Calculated properties

Task: estimate the PBEsol result for Tl-site Ge in AgCuTl2Cl6 (I4/mmm, no. 139) (1 out of 8) (remark: doubtful: the cell's symmetry or starting geometry may have kept it from a lower structure).
Answer: substitutional energy 1.48 eV

Q: What does r²SCAN+SOC give for Bi substituting for V in A15 V3Pt (Pm-3n) (1 in 24)?
A: The substitutional energy is 2.66 eV.

Q: What does r2SCAN give for Si substituting for Ge (site 1 of 3) in La2Ni3AlGe4 (C222) (1 in 12)?
A: The substitutional energy is -0.23 eV.

Task: estimate the PET-MAD-S 1.6 (machine-learned potential) result for In-site Si (next to 1 As and 3 Sb) in ordered In0.6Ga0.4As0.2Sb0.8 (P1, no. 1) (1 out of 9).
Answer: substitutional energy 1.00 eV

Q: What does PET-OMat-S (machine-learned potential) give for Ga substituting for Al in VAl12 (Im-3) (1 in 24)?
A: The substitutional energy is 0.10 eV.

Task: estimate the N12 result for Ga-site Ir in SC16 gallium arsenide (1 out of 16) (remark: doubtful: it includes the strain energy of another functional's geometry).
Answer: substitutional energy 1.29 eV

Task: estimate the r2SCAN result for Ag substituting for In in InTe (Fm-3m) (1 in 16).
Answer: substitutional energy 0.24 eV

Q: What does r2SCAN give for N-site S (site 5 of 8) in Cr2TiNbN4 (P1, no. 1) (1 out of 16) (remark: doubtful: it includes the strain energy of another functional's geometry)?
A: The substitutional energy is 2.99 eV.

Q: What does r²SCAN+SOC give for Ge-site Bi in Ni5CuGe2 (Pbam, no. 55) (1 out of 8) (remark: doubtful: it includes the strain energy of another functional's geometry)?
A: The substitutional energy is 2.43 eV.

Q: What does PET-OMat-S (machine-learned potential) give for Ru-site Pt in Ru2AlSi (P4/mmm, no. 123) (1 out of 16)?
A: The substitutional energy is -0.71 eV.

Q: What does r²SCAN+rVV10 give for Pt-site Ag (next to 2 Co, 4 Fe, 2 Ni and 4 Pt) in Fe4Co2Pt5Ni5 (Amm2, no. 38) (1 out of 10) (remark: doubtful: it includes the strain energy of another functional's geometry)?
A: The substitutional energy is 1.31 eV.

Task: estimate the OFR2 result for Si-site P (site 2 of 2) in ZrNb2Si2C5 (P3m1, no. 156) (1 out of 8) (remark: doubtful: it includes the strain energy of another functional's geometry).
Answer: substitutional energy 1.13 eV

Q: What does HSE06 give for S-site I (site 2 of 3) in NaScP2S6 (Fdd2, no. 43) (1 out of 24)?
A: The substitutional energy is 1.29 eV.

Q: What does HSE06 give for Ti-site Cr in 211 MAX phase Ti2AlC (1 out of 16)?
A: The substitutional energy is 2.58 eV.

Task: estimate the BEEF-vdW result for Sr substituting for Cd in chalcopyrite CdSiAs2 (I-42d) (1 in 8) (remark: doubtful: it includes the strain energy of another functional's geometry).
Answer: substitutional energy -0.80 eV

Task: estimate the r2SCAN result for Se substituting for Te (site 1 of 2) in Y8CuAs3Te4 (R-3m) (1 in 8).
Answer: substitutional energy -0.60 eV

Q: What does PBEsol give for P-site As in La8SbP3Te4 (R-3m, no. 166) (1 out of 6)?
A: The substitutional energy is 0.08 eV.

Q: What does PBEsol give for In-site Hg in Ca2Au3InAl4 (P-4m2, no. 115) (1 out of 4)?
A: The substitutional energy is -0.10 eV.

Q: What does HSE06 give for O-site S (site 2 of 2) in LuGe2TaO8 (I-4, no. 82) (1 out of 16)?
A: The substitutional energy is 4.45 eV.

Q: What does HSE06 give for vanadium-site Fe in ilmenite-type CuVO3 (R-3, no. 148) (1 out of 8) (remark: doubtful: it includes the strain energy of another functional's geometry)?
A: The substitutional energy is 2.91 eV.

Task: estimate the PBEsol result for Sn substituting for In (4-fold site) in CaIn5O8 (F-43m) (1 in 20) (remark: doubtful).
Answer: substitutional energy 0.24 eV

Q: What does r2SCAN give for Ta-site Hf in TaW2Mo (P4/mmm, no. 123) (1 out of 8)?
A: The substitutional energy is 0.51 eV.

Task: estimate the rMS-RPBEl result for Te substituting for S (next to 2 Nb and 1 Ta) in a sheet of HfTaNb2S8 (1 in 24) (remark: doubtful: it includes the strain energy of another functional's geometry).
Answer: substitutional energy 0.80 eV

Q: What does PBEsol give for Zn-site Sc in wurtzite zinc telluride (1 out of 18)?
A: The substitutional energy is -0.15 eV.

Q: What does SCAN give for B-site C in Pt3B (P6_322, no. 182) (1 out of 6) (remark: doubtful: it includes the strain energy of another functional's geometry)?
A: The substitutional energy is 2.47 eV.

Task: estimate the rVV10 result for In-site P in Bi2Te3-type indium(III) telluride (1 out of 14) (remark: doubtful: it relaxed to a cell whose proportions differ from the given one's by over 8%).
Answer: substitutional energy 0.97 eV

Task: estimate the SCAN+rVV10 result for Te-site W in paratellurite (tellurium dioxide) (1 out of 8) (remark: doubtful: it includes the strain energy of another functional's geometry).
Answer: substitutional energy -0.67 eV

Task: estimate the HSE06 result for Cu-site Ag in stannite-type Cu2CdSnTe4 (1 out of 8) (remark: doubtful: it includes the strain energy of another functional's geometry).
Answer: substitutional energy 0.14 eV

Task: estimate the BEEF-vdW result for In-site Cd (next to 2 As and 2 P) in ordered In0.6Ga0.4P0.8As0.2 (I-4m2, no. 119) (1 out of 9) (remark: doubtful: it includes the strain energy of another functional's geometry).
Answer: substitutional energy 0.81 eV

Task: estimate the HSE06 result for Ca-site Mg (site 3 of 3) in ordered Sr0.25Ca0.75Cu (P3m1, no. 156) (1 out of 12).
Answer: substitutional energy 0.50 eV

Task: estimate the LDA result for Al-site Pb (site 2 of 2) in InAl2B2As5 (Cm, no. 8) (1 out of 6) (remark: doubtful: it includes the strain energy of another functional's geometry).
Answer: substitutional energy 2.45 eV

Task: estimate the r²SCAN+rVV10 result for S substituting for O (site 1 of 3) in MgLa2HfO6 (P21/c) (1 in 24) (remark: doubtful: it includes the strain energy of another functional's geometry).
Answer: substitutional energy 4.05 eV